Calculated properties

In6AsP3Sb2 (space group P1) by r²SCAN (remark: doubtful: the gap is so narrow that the bands may be inverted) -> hole mass (harmonic mean over directions) 0.056 m_e
CdZnSn2O6 (space group R3) by BEEF-vdW -> hole mass (harmonic mean over directions) 2.889 m_e
rhombohedral TiGe3C4 (space group R3m) by GFN1-xTB (tight binding) -> hole mass (harmonic mean over directions) 0.767 m_e, shear modulus (Hill average) 80.72 GPa, Young's modulus (Hill average) 206.9 GPa, elastic constant C11 297.8 GPa, elastic constant C12 103.6 GPa
Ba2AlNbO6 (space group Fm-3m) by r2SCAN+rVV10 (remark: doubtful) -> hole mass (harmonic mean over directions) 1.223 m_e
rhombohedral GaInSSe (space group R3m) by optB88-vdW -> hole mass (harmonic mean over directions) 0.230 m_e
orthorhombic Sn4SrSe5 (space group Immm) by OFR2 (remark: doubtful: the gap is so narrow that the bands may be inverted) -> hole mass (harmonic mean over directions) 0.103 m_e
rhombohedral In3LuC6N12 (space group R3) by r²SCAN -> hole mass (harmonic mean over directions) 1.575 m_e, highest zone-centre vibration of the computed cell 2262 cm⁻¹, energy of mixing from Lu2C3N6 and In2C3N6 in the R-3c structure 4.869 meV/atom
hexagonal PdSrO3 (space group P63mc) by LMBJ -> hole mass (harmonic mean over directions) 2.992 m_e
rhombohedral Ga4InP3As2 (space group R3m) by PBEsol -> hole mass (harmonic mean over directions) 0.143 m_e, shear modulus (Hill average) 43.26 GPa, Young's modulus (Hill average) 108.6 GPa, elastic constant C11 138.0 GPa, elastic constant C12 44.27 GPa
rhombohedral NbTaCs2O6 (space group R3m) by PBEsol (remark: doubtful) -> hole mass (harmonic mean over directions) 2.242 m_e
monoclinic Al3Sc3N2O6 (space group C2/m) by r2SCAN+D3(BJ)-ATM -> hole mass (harmonic mean over directions) 1.436 m_e
monoclinic ZnCdMg4O6 (space group C2/m) by PBEsol -> hole mass (harmonic mean over directions) 1.018 m_e, shear modulus (Hill average) 84.36 GPa, Young's modulus (Hill average) 214.7 GPa, Poisson's ratio (Hill average) 0.272, longitudinal speed of sound in a polycrystal 7.263 km/s